Calculated properties

tetragonal Ca5PtAg4 [P4/mmm] | DFT-r2SCAN | interband ε2 (3 eV): 4.0 | interband ε2 (5 eV): 3.4
cubic La7Sn [Fm-3m] | DFT-r2SCAN | interband ε2 (0.5 eV): 154 | interband ε2 (0.75 eV): 97 | interband ε2 (1 eV): 64 | interband ε2 (1.25 eV): 33 | interband ε2 (1.5 eV): 26 | interband ε2 (2 eV): 20